Computed values

Formula	Symmetry	System	Method	Remark	Harmonic wavenumber [cm-1]
α-cristobalite SiO2(101) with 4.9 single silanols per nm²	-	band of the Hf-O stretch of O bonded to C and Hf (mixed with the bend of OH bonded to Hf and Si; one mode per cell) at the reacting site after the step O-HfCl3* + MeOH → O-HfCl2(OMe)* + HCl (earlier: HfCl4 binds at O-H and loses Cl as HCl), 1.6 nm² cell	rev-vdW-DF2	such values missed their lab check in r2SCAN+rVV10; the product may have lower forms; less sure, as it couples to atoms that were held	485
amorphous Si3N4 with 4.3 F and 4.3 NH per nm²	-	band of the Si-F stretch of F bonded to Si (the higher in wavenumber of 2 such; one mode per cell), cell covering 1.2 square nanometres	GGA-PBEsol	such values missed their lab check in r2SCAN+rVV10; one small patch, and a learned potential made the glass	911
polar orthorhombic HfO₂	Pca2₁	C_O–C_O center, charge +4, at a 4-fold site of O, C1 symmetry, local vibrational mode: the 4th highest of 4	r²SCAN	its lab check passed, but had no case like this; may lie within the host's longitudinal optical band	807
clean Mo(110)	-	band of the rock of CH3 bonded to three Mo (mixed with the torsion of CH3 bonded to three Mo; the lower in wavenumber of 2 such; one mode per cell) at the reacting site after the step AlMe2(OiPr) → AlMe(OiPr)* + Me*, cell covering 1.1 square nanometres	rev-vdW-DF2	such values missed their lab check in r2SCAN+rVV10; the product may have lower forms	449